Simulation summary

Formula; Symmetry; Case; Functional; Remark; Result
As4 Ga2 Mg1 Si1; I-42m; aluminum substituting for silicon (Al_Si); r2SCAN with HSE06 band edges; -; "E(0/-) - E_VBM 0.04 eV; E_CBM - E(0/-) 1.51 eV"
NaCrF6; Pnma; (101) surface, ending in 2 F (out of 3 F) over F, F (out of 3 F) and Cr, from the bulk band edges; r2SCAN+U; -; CBM depth below vacuum 8.2 eV
Sn2O(CN2); Pccn; N on Sn's site; r2SCAN with HSE06 band edges; -; "E(0/-) - E_VBM 0.01 eV; E_CBM - E(0/-) 1.98 eV"
Hf1 O4 Zr1; Pc; tantalum–silicon defect pair (Ta_Hf–Si_Hf), an ordered alloy; r2SCAN meta-GGA; some electrons of Si_Hf–Ta_Hf(-2) may be the host's own; metastable E(2-/3-) - E_VBM 4.49 eV
bixbyite In2O3; Ia-3; zirconium–magnesium defect pair (Zr_In–Mg_In); HSE06 hybrid DFT; shallow levels aren't counted; "highest stable charge state q_max 1 e; lowest stable charge state q_min 0 e"
4H-SiC; P63mc; cobalt substituting for silicon (Co_Si), site 2b at 1/3 2/3 0.25; HSE06 hybrid DFT; -; emission FWHM at 300 K for hole capture in charge state -2 0.40 eV
zincospiroffite (Zn2Te3O8); -; lithium substituting for zinc (Li_Zn); r2SCAN with HSE06 band edges; further charges may be stable; "ZPL position for electron capture by a center of charge 0 3.83 eV; dFC (electron capture, initial charge state 0) 0.98 eV; average phonon energy for electron capture in charge state 0 55 meV; lower-bound estimate of the Huang–Rhys parameter S for electron trapping in charge state 0 18.1; classical activation energy for non-radiative electron capture by a centre of charge 0 2.06 eV; PL peak position for radiative electron capture by the 0 charge state 2.85 eV"
ScAs0.267Sb0.733; Fm-3m; random substitutional alloy; r2SCAN+rVV10; -; "alloy mixing energy E_mix 25.0 meV per atom; enthalpic interaction parameter 0.256 eV per shared site; mass per unit volume 5.37 g/cm^3; relative volume deviation from Vegard's law 0.2 %"
N3 V1 Zn2; Cmc21; vanadium interstitial; r2SCAN with HSE06 band edges; further charges may be stable; emission FWHM at 300 K for hole capture in charge state +2 0.38 eV
monoclinic HfO2; -; strontium–lanthanum defect pair (Sr_Hf–La_Hf); r2SCAN meta-GGA; "the host may rearrange around La_Hf–Sr_Hf(0); the host may rearrange around Sr_Hf(0)"; complex binding energy for (La_Hf-Sr_Hf)^× from La_Hf^× + Sr_Hf^× (energy cost of separating the pair) 0.70 eV
Ca1 F4 Sr1; R-3m; lanthanum substituting for calcium (La_Ca); r2SCAN with HSE06 band edges; further charges may be stable; "N_unpaired (q = +1) 0.00; N_unpaired (q = 0) 1"
Ca2 I6 Mg1; P-31m; -; r2SCAN+rVV10; -; cell volume per atom 38 Å3/atom
I2 O1 Ta1; C2/m; vacancy on the oxygen sublattice (V_O); r2SCAN+rVV10 with HSE06 band edges; -; "N_unpaired (q = +2) 0.00; N_unpaired (q = +1) 1"
Ca2 Rh1 Si1; R3m; -; r2SCAN+rVV10; -; "minimum Rh–Si interatomic distance 2.36 Å; minimum Ca–Rh interatomic distance 3.07 Å; minimum Ca–Si interatomic distance 3.07 Å"
VRuAs; F-43m; interstitial H, in the growth that favours it most; r2SCAN with HSE06 band edges; further charges may be stable; "formation energy in the +1 charge state with the Fermi level at the valence band maximum 0.95 eV; formation energy in the -1 charge state with the Fermi level at the valence band maximum 3.23 eV"
C10H8CdClN3O2 (010) surface; P-1; top layer Cl, then 2 H, from the bulk band edges; r2SCAN+rVV10; -; ionization energy 6.7 eV
Al2 Ba2 Ca1 P4; C2/m; vacancy on the phosphorus sublattice (V_P), site 4i at 0.47 0 0.25; HSE06 hybrid DFT; further charges may be stable; "E(+/0) - E_VBM 1.00 eV; E_CBM - E(+/0) 0.02 eV"
AgB2S4O16; P-1; (110) surface, ending in O over half a plane of O, S (out of SO), O (out of SO), half a plane of O, O, B, S, O and O, from the bulk band edges; HSE06 hybrid DFT; -; ionization energy 10.3 eV
Cu3 S1 Te3 V1 (11-20) surface; R3m; top layer Te (out of CuTe), then Cu (out of CuTe) and CuVTeS, from the bulk band edges; r2SCAN meta-GGA; -; ionization energy 4.4 eV
O12 Sr3 Ta4 (100) surface; Im-3; top layer 2 O, then Ta4O4; r2SCAN meta-GGA; -; WF 1.9 eV
Al3 N4 Y1; Cm; aluminum antisite on the yttrium site (Al_Y); r2SCAN with HSE06 band edges; Its formation energy is below zero at every Fermi level, so either the crystal takes up this defect in bulk, or a competing phase that would limit it isn't listed; emission bandwidth at 300 K for electron capture by a center of charge +1 0.58 eV
Ag(NH3)Br; P21/m; (001) surface, ending in H over 2 H; r2SCAN+rVV10; -; "E_cleav 21.2 meV/Å²; isotropic part of the surface stress tensor (positive for tension) 0.1 N/m"
O6 Si2 Zr1; C2/c; -; r2SCAN with HSE06 band edges; -; p-type Fermi-level pinning energy relative to the valence band maximum 1.46 eV
wurtzite CdTe; P63mc; In on Cd's site, in the growth that favours it most; r2SCAN+rVV10 with HSE06 band edges; further charges may be stable; formation energy (EF = Eg/2) 0.05 eV
C5 Ta1 Ti4 (110) surface; I4/m; top layer TiC, then TiC and TaC; r2SCAN meta-GGA; -; isotropic part of the surface stress tensor (positive for tension) 0.2 N/m
orthorhombic MgSiN2; Pna21; Si on N's site, site 4a at 0.11 0.16 0.42, in the growth that favours it most; r2SCAN with HSE06 band edges; further charges may be stable; formation energy (EF = Eg/2) 5.15 eV
Br1 O4 Y3; Cmcm; carbon substituting for oxygen (C_O), site 8f at 0 0.27 0.09, in the growth that favours it most; r2SCAN with HSE06 band edges; further charges may be stable; formation energy (EF = Eg/2) 3.44 eV
beta-Si3N4; -; hafnium–boron defect pair (Hf_Si–B_Si); r2SCAN meta-GGA; "some electrons of B_Si–Hf_Si(-2) may be the host's own; some electrons of B_Si–Hf_Si(-3) may be the host's own"; E(2-/3-) - E_VBM 4.86 eV
Au1 Si1 Th1 (0001) surface; P-6m2; top layer Th, then AuSi and, on the other side, top layer AuSi, then Th; r2SCAN meta-GGA; -; "avg. surface energy γs 1.78 J m-2; average isotropic surface stress (positive = tensile) 1.3 N/m"
Co7 Nb2 (001) surface; Fmmm; top layer 2 Co, then Nb; r2SCAN meta-GGA; -; surface relaxation Δz of the outer Co atoms (relative to the slab center, outward positive) -0.06 Å
Cd1 Hg1 S2; P-4m2; neutral vacancy on the cadmium sublattice (V_Cd), Cd-rich; r2SCAN+rVV10; -; net magnetic moment change Δμ 0.0 μB
Na1 O6 Os1 Sr2 (10-1) surface; P21/c; top layer O, then O and O; r2SCAN meta-GGA; -; sphere-integrated magnetisation of the outermost osmium atoms 0.27 μB